InGeS3 (C2/m, No. 12), external pressure of 0.5 GPa
functional: r2SCAN+D3(BJ)
V/N: 22.2 A^3/atom

Ba2Cu2Cd2Te5 (P1), at 1.5 GPa
functional: r²SCAN
m_e*: 0.36 m0

Cs2LiOsC6N6 (Fm-3m)
functional: MACE-MPA-0 (machine-learned potential)
remark: without LO-TO splitting
top zone-centre optical mode: 2169 cm^-1

C24H14N2O2Se2 (P21/c)
functional: GGA-PBEsol
remark: doubtful
directionally averaged hole effective mass (harmonic mean): 4.139 m0

potassium niobate (Pm-3m, No. 221), +1% [001] uniaxial strain, lateral dimensions fixed
functional: DFT-LDA
elastic strain energy: 1.691 meV per atom
axial stress under uniaxial loading (tensile positive): 4.303 GPa

TiSrSb2O8 (C2/c, No. 15)
functional: HSE
calculated lowest direct bandgap: 3.892 eV

Ca3ScNP2 (Immm)
functional: r²SCAN
m_e*: 0.28 m0

Pb2Si5C5Sn2 (R3m)
functional: GGA-PBEsol
near-Fermi-level density of states (DOS, window half-width ≈ 0.4 eV): 0.259 states/eV per atom